DFT results

crystal; space group; case; theory; remark; result; experiment
ilmenite-type magnesium titanium trioxide; -; -; r2SCANh; the highest polar mode's; TO phonon at Γ 728 cm⁻¹; -
ThOSe (thorium oxide selenide); P4/nmm; -; r2SCAN; -; cohesive energy 6.98 eV per atom; -
cubic perovskite TlMnCl3; Pm-3m; -; r2SCAN0; -; calculated band gap 6.1 eV; -
Ba3NiSb2O9; P63mc; -; r2SCAN+D4; -; formation energy -2.3 eV per atom; -
Tl3CuNb2Se12; P21/c; on the r2SCAN+rVV10 structure; HSE06 with spin-orbit coupling; -; calculated least direct gap 1.62 eV; -
chalcopyrite ZnSnAs2; I-42d; -; SCAN; -; "longitudinal speed of sound 4.46 km/s; transverse speed of sound 2.54 km/s; Debye temperature 284 K"; transverse speed of sound = 2.49 km/s, Debye temperature = 271 K (from data near 4 K, thermal conductivity)
HfAu2; I4/mmm; -; BLYP; -; volume 20 Å³ per atom; -
FeGe2; I4/mcm; -; rVV10; -; formation energy 0.0 eV per atom; -